Relaxed structures from a DFT study of interstitial N at the coincidence interface of Si-terminated NiSi2(111) with O-terminated α-quartz SiO2(0001)

They can include metastable forms and reference structures, such as a clean host or a free molecule. Learned potentials proposed many of the starting structures, and made any amorphous part.

A periodic cell (NNi37O48Si94), relaxed in r2SCAN with the first 33 atoms held:
180
Lattice="9.52 3.2978 0 -7.616 6.5957 0 -0.1953 -0.3357 27.5296" pbc="T T T"
Si -4.753 6.442 22.61
Si -0.022 7.899 22.603
Si -1.244 3.285 22.786
Si 3.394 4.51 22.949
O 3.27 1.289 23.214
O 0.032 6.485 23.381
O -1.68 4.636 23.582
O -0.311 2.35 23.738
O 7.643 2.522 23.679
O -5.038 5.407 23.823
O 2.839 5.8 23.769
O 3.867 3.497 24.172
Si -0.934 5.776 24.534
Si 3.783 1.877 24.675
Si 0.15 2.378 25.323
Si 2.154 5.787 25.291
Si 0.15 8.963 25.319
Si -5.512 5.615 25.396
Si 5.957 5.669 25.535
Ni -1.815 7.686 25.906
Ni 2.075 1.288 26.141
Ni 4.016 4.518 26.146
Ni 0.282 4.607 26.116
Ni 2.062 7.893 26.2
Ni -1.741 1.216 26.251
Ni -3.65 4.499 26.314
Si 5.871 3.309 26.742
Si 0.188 0.184 26.756
Si 2.116 3.443 26.841
Si -1.652 3.479 26.819
Si -3.659 6.703 26.821
Si 3.953 6.721 26.774
Si 0.157 6.785 26.802
Si -1.576 8.135 0.722
Si 4.167 4.826 0.843
Si 0.394 4.893 0.846
Si -1.547 1.591 0.923
Si 2.266 1.599 0.858
Si 2.257 8.189 0.894
Si -3.409 4.912 0.962
Ni 6.069 3.733 1.629
Ni 4.178 7.046 1.629
Ni 0.358 0.5 1.689
Ni -1.506 3.79 1.712
Ni 2.27 3.786 1.722
Ni -3.462 7.1 1.711
Ni 0.334 7.094 1.669
Si 0.374 2.683 2.435
Si 4.166 2.682 2.426
Si -5.368 5.967 2.4
Si -1.547 5.999 2.424
Si 2.248 5.995 2.394
Si 6.084 5.956 2.381
Si 0.355 9.28 2.402
Si 6.042 3.779 3.945
Si 0.324 0.494 3.998
Si -1.556 3.803 4.005
Si 2.25 3.784 4.007
Si -3.483 7.082 3.999
Si 0.336 7.095 3.972
Si 4.142 7.077 3.955
Ni -5.401 5.96 4.745
Ni 2.238 6.003 4.731
Ni 6.045 5.982 4.708
Ni 0.323 9.29 4.736
Ni 0.336 2.693 4.768
Ni 4.154 2.683 4.761
Ni -1.568 6.005 4.756
Si -1.598 1.599 5.508
Si 2.238 1.556 5.506
Si -3.484 4.881 5.5
Si 0.352 4.913 5.516
Si 4.139 4.898 5.477
Si -1.568 8.191 5.545
Si 2.215 8.181 5.539
Si 4.115 2.648 7.077
Si 0.305 2.691 7.079
Si 7.889 2.713 7.072
Si -1.564 6.022 7.086
Si 5.925 6.044 7.118
Si 2.306 6.053 7.143
Si -5.433 5.858 7.175
Ni 4.118 4.796 7.729
Ni -1.634 1.614 7.791
Ni 2.2 1.554 7.78
Ni -3.43 4.936 7.764
Ni 0.348 4.92 7.791
Ni 2.089 8.218 7.823
Ni -1.589 8.199 7.877
Si -1.586 3.807 8.512
Si 2.224 3.779 8.542
Si 0.279 0.487 8.552
Si 5.991 3.814 8.603
Si -3.504 7.08 8.576
Si 0.296 7.102 8.693
Ni 4.079 7.085 8.856
Si 4.069 5.084 10.049
Si -1.628 1.541 10.121
Si 2.193 1.615 10.115
Si -3.699 4.76 10.128
Si 0.277 4.917 10.099
Si 2.309 8.069 10.231
Si -1.651 8.251 10.259
Ni -1.629 3.756 10.74
Ni 0.32 0.485 10.786
Ni 2.175 3.856 10.792
Ni -3.577 7.034 10.824
Ni 5.906 3.885 10.865
Ni 0.225 7.143 10.993
Si 0.33 2.679 11.538
Si -1.729 5.932 11.454
Ni 4.079 7.094 11.486
Si 4.003 2.61 11.581
Si 7.875 2.872 11.703
Si -5.471 6.041 11.651
Si 6.116 6.006 11.791
Si 2.041 5.861 11.92
Ni 4.007 4.821 12.471
N 0.667 6.299 12.808
Si -1.313 3.293 13.088
Si 8.15 4.132 13.749
Si 4.083 6.656 13.754
Si 3.678 3.091 13.87
Si -0.414 5.506 13.868
O -0.091 0.142 14.508
O -1.512 6.526 14.503
O 2.993 7.597 14.526
O 2.198 2.951 14.573
O 4.665 2.143 14.751
O 6.926 4.272 14.844
O 5.324 6.534 14.822
O 0.517 4.999 15.103
Si 2.309 8.776 15.411
Si -2.401 7.414 15.509
Si 1.434 3.829 15.71
Si 6.195 5.461 15.686
O -3.615 6.498 16.058
O 1.017 8.177 16.162
O -2.194 3.063 16.408
O -6.158 6.016 16.499
O 0.463 2.854 16.57
O 2.556 4.571 16.595
O 5.212 4.697 16.709
O -1.532 7.915 16.77
Si -4.745 6.334 17.2
Si -0.909 3.197 17.38
Si -0.062 8.218 17.357
Si 3.836 4.726 17.558
O -0.781 4.708 17.926
O 2.733 1.134 17.999
O 7.52 3.063 18.081
O -4.373 5.116 18.214
O 3.748 6.148 18.294
O 0.319 7.076 18.431
O -1.11 2.188 18.609
O 3.825 3.504 18.599
Si -0.266 5.72 19.077
Si 3.131 2.164 19.174
Si 4.35 7.36 19.165
Si 7.853 4.119 19.253
O 3.09 8.122 19.806
O 0.947 5.063 19.932
O 1.769 2.559 19.96
O -1.559 6.071 19.974
O 4.24 1.478 20.11
O 6.525 4.426 20.131
O -0.502 0.252 20.191
O -4.183 3.467 20.303
Si 1.138 3.747 20.868
Si -2.447 7.032 20.907
Si 2.296 9.011 20.881
Si 5.849 5.484 21.157
O -0.342 3.463 21.448
O -3.461 6.044 21.713
O 1.294 8.025 21.681
O -6.125 6.496 21.769
O -1.424 7.938 21.79
O 4.599 4.82 21.937
O 2.155 3.951 22.098
O -2.614 2.597 22.301

A slab (NNi37O48Si94), relaxed in r2SCAN with the first 33 atoms held:
180
Lattice="9.52 3.2978 0 -7.616 6.5957 0 0 0 39.83" pbc="T T F"
Si -4.753 6.442 14.971
Si -0.022 7.899 14.964
Si -1.244 3.285 15.147
Si 3.394 4.51 15.31
O 3.27 1.289 15.575
O 0.032 6.485 15.743
O -1.68 4.636 15.944
O 0.027 9.118 16.041
O -0.311 2.35 16.1
O 2.839 5.8 16.13
O -5.038 5.407 16.185
O 3.867 3.497 16.533
Si -0.934 5.776 16.896
Si 3.783 1.877 17.036
Si 0.15 2.378 17.685
Si 2.154 5.787 17.652
Si 0.15 8.963 17.681
Si -5.512 5.615 17.757
Si 5.957 5.669 17.897
Ni -1.815 7.686 18.267
Ni 2.075 1.288 18.502
Ni 4.016 4.518 18.508
Ni 0.282 4.607 18.478
Ni 7.779 4.514 18.612
Ni 2.062 7.893 18.561
Ni -3.65 4.499 18.675
Si 0.188 0.184 19.118
Si 5.871 3.309 19.104
Si 3.953 6.721 19.136
Si 2.116 3.443 19.202
Si -1.652 3.479 19.181
Si -3.659 6.703 19.183
Si 0.157 6.785 19.164
O 6.501 5.012 6.498
O -1.66 6.461 6.519
O 3.001 8.063 6.521
O 1.874 3.204 6.592
O 7.266 3.972 7.47
O 2.55 2.156 7.619
O 3.385 6.954 7.629
O -1.053 5.494 7.659
Si 6.28 5.102 8.097
Si -2.124 6.654 8.058
Si 2.554 8.285 8.06
Si 1.557 3.319 8.174
O -3.597 6.274 8.533
O 1.027 8.224 8.505
O 0.138 2.888 8.771
O 4.91 4.624 8.764
O -2.547 2.987 8.957
O -6.211 6.034 9.015
O -1.571 7.861 8.972
O 2.231 4.48 9.075
Si -0.126 8.192 9.627
Si -1.13 3.169 9.73
Si -4.752 6.304 9.654
Si 3.672 4.712 9.791
O -0.965 4.659 10.332
O 2.784 1.158 10.358
O 7.361 3.015 10.396
O 3.715 6.165 10.492
O -4.419 5.136 10.733
O 0.252 7.016 10.676
O -1.153 2.107 10.95
O 3.823 3.553 10.914
Si -0.33 5.697 11.4
Si 3.157 2.21 11.523
Si 4.389 7.212 11.523
Si 7.906 3.992 11.572
O 9.208 3.338 12.249
O 0.896 5.055 12.246
O 1.781 2.584 12.302
O -1.569 6.125 12.333
O 3.192 7.809 12.405
O 4.253 1.545 12.49
O 5.47 6.486 12.479
O 6.724 4.206 12.67
Si 1.13 3.762 13.207
Si 2.363 8.911 13.215
Si -2.46 7.066 13.275
Si 5.928 5.336 13.522
O -0.34 3.454 13.808
O 1.261 8.06 14.027
O -3.474 6.052 14.055
O -6.125 6.486 14.111
O -1.446 7.939 14.193
O 4.629 4.768 14.309
O 2.152 3.993 14.433
O -2.619 2.599 14.68
Si -1.746 7.788 20.62
Si 0.227 4.54 20.74
Si 4 4.475 20.738
Si 2.102 1.246 20.754
Si 7.814 4.535 20.819
Si 2.092 7.835 20.788
Si -3.571 4.55 20.857
Ni 5.904 3.387 21.526
Ni 4.012 6.692 21.525
Ni 0.199 0.144 21.588
Ni -1.668 3.433 21.602
Ni 2.107 3.435 21.615
Ni -3.622 6.739 21.598
Ni 0.172 6.744 21.561
Si 0.214 2.33 22.328
Si 4.003 2.323 22.305
Si -5.523 5.611 22.295
Si -1.703 5.643 22.312
Si 2.084 5.641 22.288
Si 5.923 5.609 22.278
Si 0.193 8.929 22.291
Si 5.892 3.424 23.846
Si 0.191 0.135 23.901
Si -1.69 3.439 23.899
Si 2.11 3.425 23.904
Si -3.614 6.704 23.888
Si 0.195 6.744 23.868
Si 4 6.713 23.855
Ni 4.01 2.298 24.634
Ni -5.522 5.589 24.642
Ni -1.691 5.635 24.645
Ni 2.092 5.647 24.633
Ni 5.907 5.633 24.611
Ni 0.175 8.945 24.625
Ni 0.207 2.336 24.666
Si 4 4.524 25.342
Si 2.098 1.184 25.408
Si -3.599 4.526 25.416
Si 0.221 4.544 25.438
Si 7.791 4.552 25.412
Si -1.701 7.82 25.426
Si 2.076 7.831 25.418
Si 3.991 2.234 26.959
Si 0.19 2.328 26.989
Si -1.64 5.64 26.98
Si 5.805 5.688 27.034
Si 0.152 8.959 26.963
Si -5.518 5.47 27.069
Si 2.194 5.688 27.056
Ni 3.999 4.379 27.575
Ni 2.069 1.153 27.687
Ni 0.241 4.535 27.738
Ni -3.477 4.587 27.694
Ni 7.785 4.568 27.692
Ni -1.694 7.812 27.747
Ni 1.966 7.884 27.694
Si 2.11 3.378 28.445
Si 0.157 0.128 28.51
Si -1.673 3.437 28.535
Si 5.893 3.43 28.46
Si -3.615 6.726 28.511
Ni 4.005 6.704 28.534
Si 0.188 6.715 28.582
Si 3.961 4.673 29.826
Si 2.082 1.215 30.041
Si -3.732 4.453 30.015
Si 7.809 4.467 30.027
Si 2.214 7.744 30.017
Si 0.18 4.54 30.131
Si -1.728 7.81 30.149
Ni 2.113 3.446 30.676
Ni 5.83 3.446 30.695
Ni 0.208 0.094 30.788
Ni -1.691 3.367 30.822
Ni -3.672 6.689 30.765
Ni 0.208 6.745 30.866
Ni 3.948 6.642 31.029
Si -5.554 5.59 31.64
Si 5.963 5.622 31.601
Si -1.737 5.661 31.638
Si 0.155 8.953 31.619
Si 3.885 2.21 31.654
Si 0.287 2.267 31.718
Si 1.928 5.52 31.845
Ni 4.065 4.429 32.166
Si 2.053 3.42 33.135
Si 6.284 3.607 33.129
Si -1.63 2.185 33.177
N -2.253 5.592 33.238
Si 4.267 6.876 33.299
Si -2.89 4.084 33.466

A slab (NNi37O48Si94), relaxed in r2SCAN with the first 33 atoms held:
180
Lattice="9.52 3.2978 0 -7.616 6.5957 0 0 0 39.83" pbc="T T F"
Si -4.753 6.442 14.971
Si -0.022 7.899 14.964
Si -1.244 3.285 15.147
Si 3.394 4.51 15.31
O 3.27 1.289 15.575
O 0.032 6.485 15.743
O -1.68 4.636 15.944
O 0.027 9.118 16.041
O -0.311 2.35 16.1
O 2.839 5.8 16.13
O -5.038 5.407 16.185
O 3.867 3.497 16.533
Si -0.934 5.776 16.896
Si 3.783 1.877 17.036
Si 0.15 2.378 17.685
Si 2.154 5.787 17.652
Si 0.15 8.963 17.681
Si -5.512 5.615 17.757
Si 5.957 5.669 17.897
Ni -1.815 7.686 18.267
Ni 2.075 1.288 18.502
Ni 4.016 4.518 18.508
Ni 0.282 4.607 18.478
Ni 7.779 4.514 18.612
Ni 2.062 7.893 18.561
Ni -3.65 4.499 18.675
Si 0.188 0.184 19.118
Si 5.871 3.309 19.104
Si 3.953 6.721 19.136
Si 2.116 3.443 19.202
Si -1.652 3.479 19.181
Si -3.659 6.703 19.183
Si 0.157 6.785 19.164
O 6.504 5.007 6.499
O -1.653 6.473 6.521
O 2.998 8.055 6.52
O 1.881 3.206 6.594
O 7.271 3.972 7.474
O 2.553 2.159 7.623
O 3.386 6.95 7.631
O -1.046 5.503 7.659
Si 6.283 5.103 8.097
Si -2.118 6.662 8.059
Si 2.556 8.283 8.06
Si 1.561 3.323 8.175
O -3.591 6.283 8.532
O 1.031 8.224 8.511
O 0.14 2.895 8.77
O 4.914 4.627 8.767
O -2.546 2.993 8.951
O -6.205 6.035 9.008
O -1.567 7.868 8.977
O 2.234 4.484 9.077
Si -0.121 8.197 9.632
Si -1.13 3.178 9.726
Si -4.748 6.305 9.651
Si 3.676 4.712 9.793
O -0.966 4.667 10.328
O 2.78 1.155 10.362
O 7.368 3.02 10.4
O 3.72 6.16 10.5
O -4.413 5.134 10.725
O 0.253 7.021 10.682
O -1.153 2.117 10.947
O 3.825 3.548 10.912
Si -0.329 5.7 11.401
Si 3.158 2.208 11.524
Si 4.384 7.222 11.522
Si 7.899 4.006 11.573
O 0.896 5.053 12.245
O 1.784 2.584 12.304
O 9.193 3.364 12.275
O -1.568 6.124 12.336
O 3.174 7.833 12.376
O 4.256 1.545 12.489
O 5.453 6.51 12.501
O 6.706 4.225 12.655
Si 1.13 3.762 13.206
Si 2.356 8.921 13.216
Si -2.459 7.066 13.275
Si 5.921 5.348 13.524
O -0.339 3.454 13.809
O 1.263 8.058 14.029
O -3.473 6.053 14.056
O -6.124 6.484 14.111
O -1.445 7.94 14.193
O 4.629 4.77 14.312
O 2.152 3.995 14.432
O -2.619 2.599 14.681
Si -1.747 7.785 20.622
Si 0.225 4.539 20.741
Si 4.001 4.477 20.738
Si 2.107 1.247 20.752
Si 7.814 4.532 20.818
Si 2.096 7.837 20.788
Si -3.57 4.546 20.858
Ni 5.904 3.384 21.523
Ni 4.013 6.693 21.531
Ni 0.204 0.149 21.584
Ni -1.667 3.426 21.605
Ni 2.107 3.438 21.611
Ni -3.62 6.733 21.605
Ni 0.176 6.744 21.554
Si 0.22 2.33 22.334
Si 4 2.323 22.298
Si -5.525 5.612 22.301
Si -1.696 5.638 22.304
Si 2.085 5.64 22.29
Si 5.922 5.605 22.277
Si 0.199 8.93 22.281
Si 5.891 3.418 23.842
Si 0.199 0.145 23.897
Si -1.689 3.428 23.903
Si 2.108 3.432 23.901
Si -3.613 6.699 23.895
Si 0.202 6.744 23.861
Si 4.001 6.716 23.862
Ni 4.001 2.298 24.622
Ni -1.676 5.624 24.63
Ni 5.901 5.619 24.61
Ni 2.092 5.651 24.637
Ni 0.188 8.949 24.604
Ni 0.216 2.343 24.68
Ni -5.53 5.596 24.655
Si 3.991 4.518 25.35
Si 2.099 1.187 25.43
Si -3.597 4.523 25.389
Si 7.797 4.553 25.404
Si -1.696 7.822 25.38
Si 2.074 7.832 25.435
Si 0.232 4.546 25.463
Si 3.972 2.246 26.947
Si 0.165 8.975 26.936
Si 0.201 2.346 27.008
Si -1.635 5.635 26.965
Si 5.791 5.689 27.036
Si -5.538 5.472 27.088
Si 2.186 5.695 27.062
Ni 3.974 4.376 27.592
Ni -3.487 4.587 27.648
Ni 2.074 1.165 27.724
Ni 7.789 4.585 27.679
Ni -1.691 7.831 27.658
Ni 1.944 7.883 27.728
Ni 0.254 4.546 27.778
Si 5.899 3.441 28.424
Si 0.153 0.135 28.513
Si 2.101 3.378 28.532
Si -1.684 3.466 28.54
Si -3.595 6.718 28.481
Ni 4.012 6.7 28.523
Si 0.159 6.727 28.609
Si 3.943 4.673 29.839
Si -3.789 4.416 29.971
Si 7.812 4.485 30.011
Si -1.749 7.844 29.968
Si 2.097 1.203 30.084
Si 2.128 7.751 30.064
Si 0.158 4.562 30.19
Ni 5.841 3.451 30.657
Ni -3.656 6.644 30.712
Ni 0.197 0.11 30.786
Ni -1.742 3.353 30.811
Ni 2.139 3.385 30.803
Ni 0.078 6.816 30.942
Ni 3.846 6.61 31.024
Si -5.564 5.577 31.572
Si 5.894 5.657 31.555
Si 0.15 9.036 31.626
Si 4.074 2.24 31.68
Si 0.266 2.279 31.708
Si 1.887 5.604 31.805
Ni 4.089 4.378 32.207
Si -1.797 6.435 32.267
N -3.135 7.451 32.585
Si -2.689 4.351 32.876
Si -1.609 2.365 33.149
Si 6.295 3.735 33.13
Si 1.973 3.712 33.216
Si 4.45 7.194 33.276

A slab (NNi37O48Si94), relaxed in r2SCAN with the first 33 atoms held:
180
Lattice="9.52 3.2978 0 -7.616 6.5957 0 0 0 39.83" pbc="T T F"
Si -4.753 6.442 14.971
Si -0.022 7.899 14.964
Si -1.244 3.285 15.147
Si 3.394 4.51 15.31
O 3.27 1.289 15.575
O 0.032 6.485 15.743
O -1.68 4.636 15.944
O 0.027 9.118 16.041
O -0.311 2.35 16.1
O 2.839 5.8 16.13
O -5.038 5.407 16.185
O 3.867 3.497 16.533
Si -0.934 5.776 16.896
Si 3.783 1.877 17.036
Si 0.15 2.378 17.685
Si 2.154 5.787 17.652
Si 0.15 8.963 17.681
Si -5.512 5.615 17.757
Si 5.957 5.669 17.897
Ni -1.815 7.686 18.267
Ni 2.075 1.288 18.502
Ni 4.016 4.518 18.508
Ni 0.282 4.607 18.478
Ni 7.779 4.514 18.612
Ni 2.062 7.893 18.561
Ni -3.65 4.499 18.675
Si 0.188 0.184 19.118
Si 5.871 3.309 19.104
Si 3.953 6.721 19.136
Si 2.116 3.443 19.202
Si -1.652 3.479 19.181
Si -3.659 6.703 19.183
Si 0.157 6.785 19.164
O 6.505 5.008 6.496
O -1.651 6.475 6.517
O 3.002 8.055 6.519
O 1.884 3.209 6.591
O 7.275 3.975 7.471
O 2.558 2.162 7.619
O 3.389 6.951 7.63
O -1.046 5.505 7.655
Si 6.287 5.106 8.094
Si -2.117 6.664 8.055
Si 2.559 8.284 8.057
Si 1.565 3.326 8.172
O -3.59 6.286 8.528
O 1.033 8.225 8.507
O 0.145 2.896 8.768
O 4.92 4.628 8.768
O -2.541 2.998 8.945
O -6.204 6.036 9.007
O -1.565 7.868 8.974
O 2.239 4.486 9.073
Si -4.746 6.308 9.648
Si -0.119 8.198 9.629
Si -1.126 3.18 9.723
Si 3.68 4.713 9.791
O -0.96 4.669 10.325
O 2.783 1.158 10.359
O 7.372 3.023 10.396
O 3.723 6.163 10.498
O -4.41 5.137 10.723
O 0.256 7.024 10.68
O -1.154 2.12 10.944
O 3.827 3.551 10.911
Si -0.328 5.703 11.4
Si 3.158 2.211 11.522
Si 4.384 7.226 11.52
Si 7.898 4.009 11.57
O 0.896 5.058 12.248
O 1.782 2.588 12.299
O 9.189 3.368 12.278
O -1.57 6.128 12.33
O 3.171 7.839 12.369
O 4.251 1.547 12.492
O 5.451 6.516 12.503
O 6.701 4.229 12.649
Si 1.13 3.764 13.206
Si 2.354 8.923 13.214
Si -2.46 7.067 13.274
Si 5.919 5.35 13.522
O -0.339 3.456 13.808
O 1.263 8.058 14.028
O -3.473 6.053 14.056
O -6.124 6.484 14.111
O -1.445 7.941 14.192
O 4.628 4.771 14.311
O 2.152 3.993 14.433
O -2.618 2.598 14.679
Si -1.748 7.786 20.62
Si 0.227 4.539 20.741
Si 4 4.474 20.739
Si 2.102 1.245 20.753
Si 7.815 4.531 20.818
Si 2.091 7.835 20.788
Si -3.572 4.55 20.856
Ni 5.906 3.384 21.524
Ni 4.011 6.692 21.527
Ni 0.2 0.142 21.59
Ni -1.669 3.429 21.598
Ni 2.106 3.432 21.618
Ni -3.624 6.736 21.602
Ni 0.171 6.743 21.562
Si 0.212 2.328 22.331
Si 4.004 2.322 22.308
Si -5.525 5.609 22.302
Si -1.703 5.638 22.31
Si 2.083 5.639 22.287
Si 5.922 5.607 22.276
Si 0.194 8.928 22.295
Si 5.897 3.423 23.844
Si 0.193 0.132 23.903
Si -1.691 3.436 23.893
Si 2.111 3.418 23.907
Si -3.618 6.703 23.894
Si 0.196 6.741 23.869
Si 3.997 6.711 23.857
Ni 4.018 2.299 24.64
Ni -1.692 5.631 24.639
Ni 2.09 5.637 24.633
Ni 5.906 5.631 24.606
Ni 0.18 8.944 24.633
Ni 0.2 2.332 24.67
Ni -5.527 5.587 24.658
Si 4.002 4.524 25.348
Si 2.1 1.19 25.403
Si -3.599 4.522 25.413
Si 0.217 4.541 25.44
Si 7.784 4.551 25.42
Si -1.694 7.815 25.428
Si 2.075 7.821 25.426
Si 4.006 2.25 26.96
Si 0.193 2.326 26.989
Si -1.642 5.642 26.97
Si 5.81 5.69 27.026
Si 0.163 8.963 26.967
Si -5.524 5.47 27.082
Si 2.188 5.68 27.052
Ni 4.006 4.399 27.588
Ni 2.08 1.174 27.678
Ni 0.232 4.536 27.742
Ni -3.483 4.584 27.693
Ni 7.774 4.575 27.714
Ni -1.674 7.808 27.749
Ni 1.963 7.864 27.706
Si 0.167 0.121 28.471
Si -1.673 3.443 28.545
Si 2.113 3.403 28.466
Si 5.886 3.422 28.473
Si -3.613 6.738 28.483
Si 0.199 6.702 28.626
Ni 3.989 6.709 28.62
Si 3.962 4.685 29.847
Si 2.111 1.248 30.005
Si -3.684 4.486 29.998
Si 7.811 4.468 30.029
Si 2.232 7.709 30.044
Si 0.192 4.525 30.116
Si -1.663 7.796 30.127
Ni 0.208 0.115 30.732
Ni 5.845 3.389 30.714
Ni 2.114 3.478 30.713
Ni -3.62 6.714 30.751
Ni -1.686 3.376 30.861
Ni 0.253 6.683 30.97
Ni 4.119 6.709 31.092
Si -5.544 5.73 31.543
Si 3.886 2.201 31.627
Si 6.053 5.5 31.571
Si -1.75 5.631 31.593
Si 0.204 8.941 31.633
Si 0.305 2.21 31.716
Ni 4.103 4.383 32.169
Si 1.812 5.489 32.258
N 3.35 6.105 32.846
Si 2.05 3.233 33.148
Si -2.749 4.122 33.126
Si -1.591 2.162 33.233
Si 6.352 3.57 33.169
Si 4.272 7.523 33.338

A slab (NNi37O48Si94), relaxed in r2SCAN with the first 33 atoms held:
180
Lattice="9.52 3.2978 0 -7.616 6.5957 0 0 0 39.83" pbc="T T F"
Si -4.753 6.442 14.971
Si -0.022 7.899 14.964
Si -1.244 3.285 15.147
Si 3.394 4.51 15.31
O 3.27 1.289 15.575
O 0.032 6.485 15.743
O -1.68 4.636 15.944
O 0.027 9.118 16.041
O -0.311 2.35 16.1
O 2.839 5.8 16.13
O -5.038 5.407 16.185
O 3.867 3.497 16.533
Si -0.934 5.776 16.896
Si 3.783 1.877 17.036
Si 0.15 2.378 17.685
Si 2.154 5.787 17.652
Si 0.15 8.963 17.681
Si -5.512 5.615 17.757
Si 5.957 5.669 17.897
Ni -1.815 7.686 18.267
Ni 2.075 1.288 18.502
Ni 4.016 4.518 18.508
Ni 0.282 4.607 18.478
Ni 7.779 4.514 18.612
Ni 2.062 7.893 18.561
Ni -3.65 4.499 18.675
Si 0.188 0.184 19.118
Si 5.871 3.309 19.104
Si 3.953 6.721 19.136
Si 2.116 3.443 19.202
Si -1.652 3.479 19.181
Si -3.659 6.703 19.183
Si 0.157 6.785 19.164
O 6.503 5.008 6.499
O -1.657 6.465 6.519
O 3 8.059 6.521
O 1.877 3.205 6.593
O 7.269 3.971 7.474
O 2.551 2.158 7.62
O 3.387 6.953 7.63
O -1.05 5.497 7.659
Si 6.281 5.102 8.098
Si -2.122 6.656 8.058
Si 2.555 8.284 8.06
Si 1.559 3.321 8.175
O -3.595 6.277 8.532
O 1.029 8.222 8.508
O 0.139 2.89 8.771
O 4.912 4.625 8.766
O -2.547 2.989 8.955
O -6.209 6.035 9.012
O -1.569 7.862 8.974
O 2.232 4.482 9.076
Si -0.124 8.193 9.629
Si -1.13 3.172 9.729
Si -4.75 6.305 9.652
Si 3.674 4.712 9.792
O -0.965 4.662 10.33
O 2.784 1.159 10.358
O 7.364 3.017 10.396
O 3.717 6.164 10.494
O -4.417 5.137 10.731
O 0.253 7.018 10.679
O -1.153 2.11 10.949
O 3.824 3.552 10.915
Si -0.329 5.697 11.401
Si 3.158 2.21 11.523
Si 4.388 7.216 11.522
Si 7.904 3.996 11.572
O 0.897 5.053 12.245
O 1.782 2.583 12.303
O 9.204 3.346 12.256
O -1.568 6.123 12.335
O 3.188 7.816 12.397
O 4.255 1.544 12.489
O 5.466 6.493 12.484
O 6.719 4.211 12.665
Si 1.13 3.761 13.207
Si 2.361 8.914 13.215
Si -2.459 7.065 13.275
Si 5.926 5.339 13.522
O -0.34 3.454 13.808
O 1.261 8.059 14.027
O -3.474 6.052 14.055
O -6.125 6.486 14.112
O -1.446 7.94 14.193
O 4.628 4.769 14.309
O 2.152 3.993 14.433
O -2.619 2.599 14.68
Si -1.745 7.785 20.621
Si 0.227 4.54 20.74
Si 4 4.473 20.738
Si 2.104 1.245 20.752
Si 7.815 4.533 20.818
Si 2.092 7.833 20.788
Si -3.571 4.547 20.857
Ni 5.907 3.384 21.523
Ni 4.011 6.689 21.53
Ni 0.2 0.143 21.587
Ni -1.668 3.431 21.604
Ni 2.105 3.433 21.615
Ni -3.62 6.735 21.601
Ni 0.174 6.741 21.569
Si 0.214 2.328 22.333
Si 4.004 2.322 22.302
Si -5.523 5.61 22.296
Si -1.701 5.638 22.317
Si 2.085 5.635 22.295
Si 5.925 5.606 22.275
Si 0.196 8.928 22.294
Si 5.898 3.419 23.842
Si 0.194 0.136 23.898
Si -1.689 3.437 23.901
Si 2.108 3.421 23.904
Si -3.611 6.703 23.891
Si 0.201 6.739 23.876
Si 3.999 6.708 23.859
Ni 4.012 2.3 24.629
Ni -5.522 5.59 24.646
Ni 5.909 5.624 24.607
Ni 0.185 8.945 24.63
Ni 0.202 2.333 24.677
Ni -1.688 5.634 24.657
Ni 2.096 5.636 24.65
Si 2.101 1.188 25.4
Si -3.601 4.517 25.404
Si 4.008 4.518 25.357
Si 7.788 4.55 25.424
Si -1.697 7.828 25.419
Si 2.082 7.825 25.415
Si 0.222 4.539 25.451
Si 3.993 2.249 26.947
Si 0.188 2.328 26.996
Si -1.649 5.638 26.986
Si 5.813 5.678 27.025
Si 0.16 8.963 26.964
Si -5.527 5.468 27.068
Si 2.196 5.671 27.069
Ni 4.018 4.383 27.603
Ni 2.076 1.168 27.68
Ni -3.497 4.57 27.677
Ni 7.778 4.567 27.721
Ni -1.695 7.836 27.734
Ni 1.971 7.866 27.692
Ni 0.232 4.528 27.767
Si 2.127 3.385 28.441
Si 0.165 0.12 28.467
Si -1.698 3.436 28.539
Si 5.898 3.439 28.508
Si -3.605 6.715 28.46
Si 0.187 6.727 28.553
Ni 3.99 6.692 28.61
Si 3.972 4.635 29.892
Si 2.12 1.179 30.016
Si -3.795 4.396 29.998
Si 2.238 7.693 30.034
Si 0.162 4.534 30.12
Si 7.825 4.451 30.062
Si -1.705 7.842 30.097
Ni 2.109 3.416 30.692
Ni -7.366 6.633 30.722
Ni -3.636 6.662 30.718
Ni 5.877 3.458 30.784
Ni 0.175 6.751 30.843
Ni -1.731 3.351 30.857
Ni 3.925 6.556 31.134
Si 0.307 2.217 31.425
Si 3.97 2.172 31.513
Si -1.749 5.653 31.531
Si 0.222 8.957 31.631
Si -5.496 5.58 31.654
Si 5.92 5.623 31.744
Si 1.902 5.588 31.75
Ni 3.986 4.234 32.296
Si 1.834 3.632 33.123
N 0.432 2.509 33.182
Si -2.602 4.209 33.155
Si -1.331 2.337 33.323
Si 6.575 3.677 33.279
Si 4.487 7.124 33.357
